Crystal  Space group  System  Theory  Remark  Result
tetragonal Sr2ZrSnO6  P4/m  -1% biaxial strain in the (001) plane  rigid-ion Morse (force field)  -  strain energy 2.676 meV per atom; average in-plane stress (tensile positive) -3.167 GPa
Ag2Li4BiSb  P4/nmm  +1% uniaxial strain along [100]  MS2  -  density of states within about 0.4 eV of the Fermi energy 0.172 states/eV per atom
rhombohedral Fe2CoPt  R3m  -  EAM (force field)  -  bulk elastic modulus 155 GPa
cubic MnSn3Te4  Pm-3m  -  AM05  doubtful: it includes the strain energy of another functional's geometry  heat of formation -0.13 eV atom⁻¹